First-principles data

When the etch step *AlF2 + *O + HF(g) + H2O(g) → *AlF2-F + *O-H + H2O(g) (HF splitting its H-F bond over AlF2 and O, with H2O as the proton's relay) on amorphous Al2O3 with 7.2 × 10¹⁴ F atoms/cm² (one Al at the site, starting with bonds of 1.65 and 1.72 Å to F and of 1.79 and 1.82 Å to O, simulation cell of 1.11 nm²) is calculated with r2SCAN+rVV10 (remark: one patch of a glass that a learned potential made; one site of one small amorphous model; other bonds change too; the surface is metastable, as it has a lower form), the Al–F distance of the newly created bond at the product geometry is 1.76 Å and the O–H distance of the newly created bond at the product geometry is 0.98 Å.